Simulation summary

Crystal; Symmetry; Case; Functional; Remark; Formation energy [eV]
orthorhombic InGa₃P₂As₂; Amm2, #38; neutral V_P defect (next to 4 Ga), 32-atom cell, from the pure elements; hybrid DFT (HSE06); doubtful: it includes the strain energy of another functional's geometry; 3.87
rhombohedral KInH; R-3m, #166; neutral V_K defect, 24-atom cell, from the pure elements; MACE-MPA-0 (machine-learned potential); -; 0.67
orthorhombic Mg₄La₂PtCu; Amm2, #38; neutral La_Mg defect (next to 2 Cu, 5 La, 4 Mg and 1 Pt), 32-atom cell, from the pure elements; AM05; doubtful: it includes the strain energy of another functional's geometry; 0.68
tetragonal LaYRh₄Si₄; P4/mmm, #123; neutral V_Y defect, 40-atom cell, from the pure elements; r²SCAN+SOC; -; 4.45
hexagonal Mg₁₄NiSn; P-6m2, #187; neutral Cᵢ defect, 32-atom cell, from the pure elements; DFT (LDA); doubtful: it includes the strain energy of another functional's geometry; 1.83
Y4AgZn; P4/mmm; neutral Y-on-Zn antisite, 24-atom cell, from the pure elements; DFT (r2SCAN); -; 1.92
trigonal GaAl₃AsSb₃; P3m1, #156; neutral V_Sb defect (site 3 of 3), 32-atom cell, from the pure elements; DFT-PBEsol; -; 3.01
orthorhombic Al₄N₃P; Cmc2₁, #36; neutral V_N defect (site 1 of 2), 48-atom cell, from the pure elements; r²SCAN+D4; doubtful: it includes the strain energy of another functional's geometry; 4.54
orthorhombic InCu₃Ga₄O₈; Pmm2, #25; neutral In_Ga defect (site 1 of 2), 32-atom cell, from the pure elements; DFT (r2SCAN); -; 1.46
orthorhombic K₂SiAs₂; Ibam, #72; neutral V_Si defect, 30-atom cell, from the pure elements; r²SCAN+D3(BJ); doubtful: it includes the strain energy of another functional's geometry; 3.07
tetragonal ZrPd₉Sb₂; P4/mmm, #123; neutral Zr_Sb defect, 24-atom cell, from the pure elements; DFT-PBEsol; -; -1.75
tetragonal TaWRu₆; P4/mmm, #123; neutral Ta_W defect, 32-atom cell, from the pure elements; OFR2; doubtful: it includes the strain energy of another functional's geometry; -0.65